First-principles data

[PBE] Bi3SbSe6, sheet: CBM depth below vacuum = 4.99 eV
[vdW-DF-cx] ZrTiO4 [P21], (001) surface, 10.1 Å film: CBM depth below vacuum = 1.53 eV
[WC] ordered AlTe₀.₅Se₀.₅, nanosheet (remark: doubtful): CBM depth below vacuum = 3.46 eV
[PBEsol] orthorhombic MgSiN₂ (010) surface [Pna2₁], film thickness 16.2 Å: CBM depth below vacuum = 2.48 eV
[vdW-DF-C09] rhombohedral AlScO₃ (11-20) surface [R3c], film thickness 7.6 Å: CBM depth below vacuum = 2.93 eV
[RPBE] wurtzite GaAs (11-20) surface, film thickness 6.1 Å: CBM depth below vacuum = 4.17 eV [lab value: GaAs (F-43m): electron affinity 4.07 eV (300 K)]
[optB88-vdW] trigonal AlGaB₂N₄ (11-20) surface [P3m1], film thickness 4.3 Å: CBM depth below vacuum = 3.76 eV
[PBE+D3(BJ)] monoclinic ordered GaTe₀.₅Se₀.₅ [Cm], nanosheet, 2-layer slab (remark: doubtful): CBM depth below vacuum = 3.99 eV
[PBEsol] cubic LiNaSe (110) surface [F-43m], film thickness 13.8 Å (remark: doubtful: the cells may differ in a second way, such as a distortion that only some of them made, so their differences needn't come from the stated change): CBM depth below vacuum = 2.20 eV
[HSE06] orthorhombic TiSiO₄ (010) surface [Pmc2₁], film thickness 15.3 Å: CBM depth below vacuum = 2.87 eV
[LDA] Na3As-type Na₃Sb (0001) surface, film thickness 19.1 Å: CBM depth below vacuum = 2.57 eV [lab value: Na3Sb (hexagonal, P63/mmc): electron affinity 2.5 eV (n-type photocathode)]
[PBE0@PBE] β-Ge₃N₄ (0001) surface [P6₃/m], film thickness 6.2 Å: CBM depth below vacuum = 4.28 eV